Q: What does r2SCAN+rVV10 give for InSn<sub>2</sub>Br<sub>5</sub> (I4/mcm, tetragonal)?
A: The magnetic moment per atom is 0.00 μ_B/atom.

Task: estimate the r2SCAN result for Cs<sub>3</sub>ScSe<sub>3</sub> (C2/m, monoclinic).
Answer: magnetic moment per atom 0.00 μ_B/atom

Task: estimate the r2SCAN result for tetragonal CeFe2Si2 (I4/mmm).
Answer: magnetic moment per atom 1.19 μ_B/atom

Task: estimate the r2SCAN+rVV10 result for ZnAl2SiN4 (I-42m).
Answer: magnetic moment per atom 0.00 μ_B/atom

Q: What does r2SCAN+U+rVV10 give for CuV<sub>4</sub>O<sub>11</sub> (Cm, monoclinic) (remark: the magnetic order is undecided)?
A: The magnetic moment per atom is 0.06 μ_B/atom.

Q: What does r2SCANh give for Zn<sub>16</sub>PSe<sub>15</sub> (Cm, monoclinic)?
A: The magnetic moment per atom is 0.00 μ_B/atom.

Q: What does HSE06 give for La9Al5S21 (P63)?
A: The magnetic moment per atom is 0.00 μ_B/atom.

Task: estimate the B3LYP result for MgZn<sub>2</sub>As<sub>2</sub> (P-3m1, trigonal).
Answer: magnetic moment per atom 0.00 μ_B/atom